EAM (force field) gives the (100) facet of γ-CuTi (10.9 Å thick film) a surface energy of 1.7 J/m2. PBE gives a Zn substitutional on Ir (Zn_{Ir}) in Co₃Ir in No. 194 (1 out of 6) a density of states within about 0.4 eV of the Fermi level of 1.284 states/eV per atom, a spin polarisation near the Fermi level of -16.81 %, a net spin moment of the cell of 29.44 μB and a largest spin moment on one atom of 1.560 μB. PBEsol+D3(BJ)-ATM gives In2Ga2SbP3 in Cmm2 a formation energy of -0.1 eV/atom. PBE+D3(BJ) gives a 2D form of Ga₂SeTe in No. 164 (1 ML) (remark: doubtful) an electron affinity of 3.8 eV. PBE predicts that the (100) facet of MgO₂Zn in No. 12 (19.3 Å thick film) has an ionization energy of 5.1 eV. LDA gives the (112̄0) facet of Al₂InNP₂ in No. 156 (3.7 Å thick film) a calculated band gap of 2.0 eV. PBE predicts that Na₃OS₂ in No. 143 (remark: doubtful) has a hole mass (harmonic mean over directions) of 1.934 m_e. PBE predicts that LaPbSn₂ in No. 123 has a bulk modulus of 52 GPa. HSE06@PBE predicts that the (001) facet of argutite (germanium dioxide) (4.3 Å thick film) has an electron affinity of 6.0 eV. PBEsol gives the (100) facet of indium (In) in No. 139 (8.4 Å thick film) (remark: doubtful) a density of states within about 0.2 eV of the Fermi level of 0.374 states/eV per atom. LDA predicts that the (112̄0) facet of cesium dichloroiodide (CsICl₂) in No. 166 (9.0 Å thick film) has an electron affinity of 3.8 eV. PBE+D3(BJ) predicts that Al₈As₃PSb₄ in No. 160 (remark: doubtful: it includes the strain energy of another functional's geometry) has an energy of mixing from Al2AsSb and Al2PSb in the R3m structure of 1.096 meV/atom. GFN1-xTB (tight binding) gives B₄NP₃ in No. 221 a density of states within about 0.4 eV of the Fermi level of 0.348 states/eV per atom, a shear modulus (Hill average) of 130.5 GPa, a Young's modulus (Hill average) of 323.8 GPa and a highest zone-centre vibration of the computed cell of 468.1 cm⁻¹. SevenNet-0 (machine-learned potential) predicts that the (0001) surface of Ni2Ga3 in P-3m1 (14.8 Å film) has a surface energy of 1.1 J/m2. PBEsol gives Ag2GeS3 in Cmc21 a formation energy of -0.2 eV/atom. Experiment gives it a formation enthalpy of -0.342 eV/atom (298 K, EMF). LDA predicts that CoFeNiPt in No. 47 (remark: doubtful: it includes the strain energy of another functional's geometry) has a formation energy of -0.1 eV/atom.